Computed values

compound, symmetry, system, method, remark, result
β-N₄Si₃, -, "P-on-Si substitution neighboring an O-on-N substitution, ground-state configuration in each charge state", r2SCAN meta-GGA, not checked against measurements, lowest principal elastic dipole moment at charge 0 (positive sign: defect expands the lattice) -8.0 eV; intermediate eigenvalue of the elastic dipole tensor in charge state 0 (positive for lattice expansion) 0.6 eV; maximum eigenvalue of the elastic dipole tensor Pij for q = 0 (positive = expansive) 7.4 eV
"TiSi₂(001) (Strukturbericht C54, clean surface)", -, "surface Ti atom (bonded to 7 Si, and to Cl and 2 Si of the adsorbate; 0.1 Å above the adsorbate-free surface's top heavy atom) beside reacted Si2Cl6 (split into Cl2Si2 (on Si and Ti), 3 × Cl (on Ti) and Cl (on Si and Ti)), coverage 0.64 × 10¹⁴ cm⁻²", r²SCAN+rVV10, "the thin slab distorts; the surface is metastable, as it has a lower form; other products may be lower", smallest bond length d(Ti–Si) 2.62 Å; longest Ti-Si bond distance 2.91 Å; interatomic distance of the Ti-Cl bond (substrate to adsorbate) 2.47 Å; minimum Ti–Si bond distance to the adsorbed species 2.77 Å; length of the longest titanium–silicon bond to the adsorbed species 2.89 Å
a-Al₂O₃ slab with 7.2 surface OH per nm², -, "reaction O-H* + SiMe2(tBu)(NMe2) → O-SiMe2(tBu)* + HNMe2 (SiMe2(tBu)(NMe2) = (tert-butyl)(dimethylamino)dimethylsilane), 1.11 nm² supercell", rev-vdW-DF2//r²SCAN+rVV10, r2SCAN+rVV10 missed its lab check on barriers; one patch of a glass that a learned potential made; the saddle may be that of another motion; the slab has a lower form, surface reaction barrier starting from the adsorbed state 1.21 eV; ΔE‡ relative to the separated reactants 0.22 eV
OH-terminated α-cristobalite SiO₂(101) bearing 4.9 single Si–OH groups per square nanometer, -, "N atom (in C6H19N3Sb; bonded to 2 C and Sb; accepting an H bond from O) of reacted Sb(NMe2)3 (turned into C6H19N3Sb (with H from the slab, on O)), coverage 0.61 × 10¹⁴ cm⁻²", HSE06 ΔSCF on r²SCAN+rVV10 geometries, "not checked against measurements; other products may be lower; less sure, as electrons probably drifted into a level that the hole pulls down", core-level N 1s binding-energy shift (relative to N bonded to 2 C and Sb in gaseous Sb(NMe2)3) 0.74 eV
HfO₂ on Al₂O₃ (both amorphous), -, mean line of the regular O atoms inside the amorphous Al2O3 in a stack, PBEsol on HSE06 geometries, one small model of the interface, SD of the initial-state O 1s CLS over atomic sites 0.45 eV
GaInO₄Zn, P2/m, "In vacancy neighboring a N-on-O substitution, ordered cations, ground-state configuration in each charge state", HSE06 hybrid DFT, the supercell may bias an open shell's anisotropy; not checked against measurements, lowest principal elastic dipole moment at charge 0 (positive sign: defect expands the lattice) 0.6 eV; intermediate eigenvalue of the elastic dipole tensor in charge state 0 (positive for lattice expansion) 6.7 eV; maximum eigenvalue of the elastic dipole tensor Pij for q = 0 (positive = expansive) 16.0 eV
amorphous In-Ga-Zn-O (In:Ga:Zn = 2:2:1), -, "Zn atom (bonded to 4 O at 1.90 to 2.05 Å), defect-free, melt-quenched sample 8", LAK on r²SCAN geometries, such values missed their lab check; a learned potential made the glass, QCC C_Q for Zn-67 24.9 MHz
amorphous In-Ga-Zn oxide (In:Ga:Zn = 2:1:2), -, "Zn atom (bonded to 4 O; 3.27 Å from the defect) at interstitial H (charge -1; as H on metal; nearest metals Zn at 1.5 Å, Zn at 1.9 Å, Zn at 2.3 Å, In at 2.7 Å and Zn at 3.3 Å)", LAK on r²SCAN geometries, such values missed their lab check; a learned potential made the glass; usually not the lowest form at this charge; includes a lasting rearrangement of the glass, QCC C_Q for Zn-67 17.5 MHz
gas-phase reaction CH3C(CH2)CCH → CH2C(CH2)CCH + H, -, -, a collision-limit estimate on ωB97M-V//PBE0-D3(BJ) with Lindemann falloff, not checked against measurements, log10 of the upper-bound first-order rate constant (s⁻¹) at 300 °C under 100 Pa of N₂ -17.6
gaseous Ru(HCOO)(dmpd), -, "dmpd: 2,4-dimethylpentadienyl", ωB97X-D3(BJ), -, net dipole moment 2.14 D
"aqueous reaction Al(OH)₂(H₂O)-OSi(OH)₃ + NH₃ (Al–O cleavage, Al silicate cluster model)", -, "3 additional explicit water molecules, 1 M etchant, pathway in which the metal first binds the incoming group", ωB97M-V/SMD//B3LYP-D4, "this method missed its lab check; includes the metal's uptake of water; the metal may hold too few waters; forms with a further bridge, which can be much lower, were left out", relative electronic energy of the product complex (separated reactants set to zero) -73.9 kJ/mol
gas-phase dissociative ionization e⁻ + EtOH → CH2CH2OH⁺ (rearranged) + H + 2 e⁻, -, parent molecule: ethanol, ωB97M-V//ωB97X-D3(BJ), -, thermodynamic threshold energy at 0 K 10.60 eV
ordered Hf₀.₅Zr₀.₅O₂, Pc, "H interstitial defect neighboring a H interstitial defect, polar orthorhombic phase, Hf and Zr in alternate (001) planes, charge 0, atom: Zr with 7 O at 2.07 to 2.37 Å and 2 H at 2.08 to 2.30 Å, 2.1 Å from the defect", r²SCAN ΔSCF, "such values missed their lab check, which had only other elements", "Zr 3d BE shift vs. pristine crystal 0.08 eV; initial-state component of the zirconium 3d XPS chemical shift, referenced to the defect-free host 0.17 eV; final-state contribution to the Zr 3d core-level shift relative to the perfect crystal -0.09 eV"
Al₃Ta, I4/mmm, "D022 structure, in tension along [110], other stresses relaxed", r2SCAN meta-GGA, -, lateral strain in the [001] direction at 1% elongation -0.2 %; lateral strain in the [001] direction at 2.5% elongation -0.5 %; lateral strain in the [001] direction at 5% elongation -0.9 %; lateral strain in the [001] direction at 7.5% elongation -1.4 %; lateral strain in the [001] direction at 10% elongation -1.9 %; lateral strain in the [001] direction at 12.5% elongation -2.4 %
gas-phase dissociative ionization e⁻ + BMeBr → BBr + CH3⁺ + 2 e⁻, -, -, PBE0-D3(BJ)//ωB97X-D3(BJ), not checked against measurements, thermodynamic threshold energy at 0 K 13.10 eV
oxygen vacancy (V_O) in amorphous gallium zinc oxide with Ga:Zn = 2:1, -, "simulation cell of 168 atoms, sample ID 8", HSE06 (relaxed in HSE06), a learned potential made the glass; not checked against measurements; the RPA puts such levels lower in energy; corrected for the glass's own relaxation, "depth of the thermodynamic transition level ε(+2/0) below the CBM, using the most stable site for each charge 0.52 eV"
the gas-phase ion-pair formation e⁻ + Ni(CO)3(CNMe) → Ni(CO)3⁺ + CNMe⁻ (as loosely held pieces) + e⁻, -, CNMe: methyl isocyanide, r²SCAN-D4//ωB97X-D3(BJ), not checked against measurements; the double hybrid and the other functionals disagree, thermodynamic threshold energy at 0 K 10.25 eV
Ga in place of Al at the 180° domain wall on (10-10) in wurtzite AlN, -, "the zigzag inversion boundary IDB*, charge 0, one defect per 185 Å² of wall, wall moving held flat", r²SCAN on r²SCAN+rVV10 geometries, not checked against measurements, "energy barrier for the domain wall to step through the defect in the easier direction 6.056 eV; Ea for the wall step through the defect, harder direction 6.076 eV; overall migration barrier of the domain wall past the defect in the easier direction 6.124 eV; maximum cumulative energy rise as the domain wall passes the defect, harder direction 6.126 eV; domain-wall motion barrier without the defect, for the same wall area 6.017 eV"
P at the hcp Ru Σ7 (213̄0)[0001] symmetric tilt GB, -, "Ru-site substitution at the site of greatest compression, GB area per solute 0.61 nm²", r2SCAN meta-GGA, this method missed its lab check, energy change on moving the solute from a substitutional site in bulk Ru to the segregation site -2.09 eV
oxidation of the Ge–Si bond in the SiGe cluster model Ge(OH)₂F-SiH₃ by HO₂⁻ in water, -, "stepwise oxidation mechanism, 3 additional explicit waters, etchant concentration 1 mol/L", ωB97M-V/C-PCM//B3LYP-D4, "this method missed its lab check; no saddle was found, so a constrained structure stands in for it", Gibbs free energy of the first transition state (Ge-O bond formation) relative to the separated reactants at 25 °C 11.5 kJ/mol
"self-trapped holes (peroxide, charge state +2) in amorphous In-Zn-O (In:Zn = 2:1)", -, "on atoms within a few Å of an O site at the top of the valence band, originally bonded to Zn at 1.89 Å, In at 2.05 Å, Zn at 2.10 Å, In at 2.19 Å", HSE06 (relaxed in HSE06), "a learned potential made the glass; not checked against measurements, and a related check on crystals missed; one site in one model; includes a lasting rearrangement of the glass", effective Hubbard correlation energy U of the defect -0.69 eV
(100) germanium with a 2×1 dimer reconstruction and every dimer atom singly Br-terminated, -, "etch step (*Ge)2GeBr2 + HBr(g) → (*Ge)GeBr3 + *GeH (HBr breaking the Ge-Ge back bond; once the site has reacted with 1 Br2), 1.28 nm² surface cell", transition-state theory on rev-vdW-DF2//r²SCAN+rVV10, r2SCAN+rVV10 missed its lab check on barriers; includes the strain of a crowded layer; one ligand starts as a bridge to another atom; other bonds change too, "log10 of the forward rate per vacant site (s⁻¹) from the gas at a reactant partial pressure of 1 Torr and 25 °C -24.9; log10 of the forward rate per vacant site (s⁻¹) from the gas at a reactant partial pressure of 1 Torr and 250 °C -13.2; log10 of the forward rate per vacant site (s⁻¹) from the gas at a reactant partial pressure of 1 Torr and 600 °C -6.8; log10 of the forward rate constant (s⁻¹) at 25 °C, starting from the adsorbed reactant -18.9; log10 of the forward rate constant (s⁻¹) at 250 °C, starting from the adsorbed reactant -6.0"
amorphous HfO₂ with 6.7 F/nm², -, "reaction Hf(NMe2)4* → Hf vacancy + Hf(NMe2)4(g) at a top Hf atom (originally bonded to 5 F and 1 O), 1.19 nm² surface cell", rev-vdW-DF2//r²SCAN+rVV10, "not checked against measurements; a state may be metastable; one patch of a glass that a learned potential made; the surface is metastable, as it has a lower form", ΔE_des of the etch product 3.07 eV
AlMe3 adsorbed on bare β-Ga2O3(010), -, associative (non-dissociative) adsorption at 0.73 nm⁻², ωB97M-V//r²SCAN+rVV10, "not checked against measurements; partly dissociated, with a bond stretched by over 18%; the surface is metastable, as it has a lower form; at best metastable, as a reacted form is lower in r2SCAN+rVV10", adsorption energy referenced to half a gas-phase Al2Me6 dimer -2.24 eV